compound  space group  case  theory  remark  result
reaction TiCpCl3* + SiH3* → TiCpCl2* + SiH3Cl* on Si-terminated C54-TiSi2(111)  -  -  optB88-vdW//rev-vdW-DF2  this method puts whole depositions too far uphill; a pose with a barely broken bond is lower  reaction energy with each species adsorbed separately 0.07 eV
hexagonal tantalum disilicide  No. 180  molybdenum substituting for silicon  PBEsol on r2SCAN geometries  not checked against measurements  Mo impurity formation energy, referenced to bulk Mo and bulk Si 2.46 eV
V_O + NH near the interface of a-SiO2 on a-InGaZnO4 (model no. 2)  -  2.3 Å into the amorphous InGaZnO4 from interface 1  r²SCAN  one site in one model; the defect moves or rebonds away from this site; an unsure charge correction; a lower structure may be missing; the passivant doesn't stay bonded at the defect; includes a wider rearrangement of the stack; not checked against measurements  dissociation energy into the defect plus a free NH radical (positive if bound), charge +2 conserved 1.87 eV; Eb vs. free NH radical (EF = E_VBM of a-InGaZnO4, positive if bound) 2.61 eV
cubic elemental silver  No. 225  exchange of a solute Ir atom with a neighboring Ag vacancy, 2.9 Å jump with fractional vector 0, 0.5, 0.5  PBEsol + a wind-force scattering model  the same calculation in r2SCAN missed its lab check  wind effective valence times resistivity, K, with the current parallel to the atomic jump (negative sign for a wind force along the electron flow) -513 μΩ-cm
cubic tantalum metal  No. 229  substitutional bismuth impurity  LAK + defect scattering theory  -  dilute-limit defect resistivity per at.% 8.76 μΩ cm per at.%
Re (hcp) bicrystal with a (10-11) symmetric tilt boundary, rotation axis [1-210]  -  -  RPBE  the same calculation in r2SCAN missed its lab check  grain boundary formation energy 0.348 J/m^2
SiO2(101) (α-cristobalite, 4.9 single silanols/nm²)  -  gain peak (mostly the O-H stretch of weakly hydrogen-bonded OH bonded to Si; the lower in wavenumber of 2 such) in the infrared difference spectrum (after less before, reacting groups only, field normal to the surface, 20 cm-1 line width) of the step Hf-O-H* + HfCl4 → Hf-O-HfCl3* + HCl (earlier: HfCl4 binds at O-H and loses Cl as HCl, then H2O replaces the grafted group's Cl with OH, releasing HCl (three times)), 1.6 nm² cell  r2SCAN+rVV10  not checked against measurements; the product may have lower forms  infrared intensity per cell of a single line as high as the gain peak 160 km/mol
the reaction iPr-amd* + HI* → HiPr-amd* + I* on Cu(111)  -  HiPr-amd: N,N'-diisopropylacetamidine, iPr-amd: N,N'-diisopropylacetamidinate  optB88-vdW//rev-vdW-DF2  the same calculation in rev-vdW-DF2 missed its lab check; probably too high; no saddle, as the path falls straight to the products; the top lies below the separated reactants or products  peak energy of the proposed reaction pathway with respect to the separately adsorbed reactants -0.05 eV